First-principles data

Within r2SCAN, orthorhombic SrAl3 (Cmcm) is found to have a theoretical density of 2.91 g/cm3, an energy above the convex hull of competing phases of 9 meV per atom, a cohesive energy per atom of 3.41 eV atom⁻¹ and a density of states at the Fermi level of 0.36 per eV per atom.

tetragonal Hg4BeSe5 (I-4) was studied in r2SCAN+rVV10, where its theoretical density equals 7.72 g/cm3, its energy above the convex hull of competing phases equals 35 meV per atom and its cohesive energy per atom equals 2.39 eV atom⁻¹.

Within r2SCAN, hexagonal Ni3Ge2 (P-6m2) is found to have a theoretical density of 8.37 g/cm3, a cohesive energy per atom of 4.57 eV atom⁻¹ and a density of states at the Fermi level of 0.434 per eV per atom.

Co8TaSe18 (R-3m) was studied in r2SCAN+rVV10, where its theoretical density equals 6.87 g/cm3, its energy above the convex hull of competing phases equals 57 meV per atom, its cohesive energy per atom equals 3.96 eV atom⁻¹ and its density of states at the Fermi level equals 0.49 per eV per atom.

cubic FeIn15P16 (I-43m) was studied in r2SCAN+rVV10, where its theoretical density equals 4.71 g/cm3, its energy above the convex hull of competing phases equals 49 meV per atom and its cohesive energy per atom equals 3.48 eV atom⁻¹.

Within r2SCAN, CoNi (R-3m) is found to have a theoretical density of 9.22 g/cm3, an energy above the convex hull of competing phases of 35 meV per atom, a cohesive energy per atom of 4.68 eV atom⁻¹ and a density of states at the Fermi level of 0.91 per eV per atom.

Within r2SCAN, tetragonal FePd (iron palladium) (P4/mmm) is found to have a theoretical density of 9.90 g/cm3, an energy above the convex hull of competing phases of 31 meV per atom, a cohesive energy per atom of 4.48 eV atom⁻¹ and a density of states at the Fermi level of 0.66 per eV per atom.

Within r2SCAN, monoclinic ZrAs2O5 (C2/c) is found to have a theoretical density of 4.57 g/cm3, an energy above the convex hull of competing phases of 40 meV per atom and a cohesive energy per atom of 5.36 eV atom⁻¹.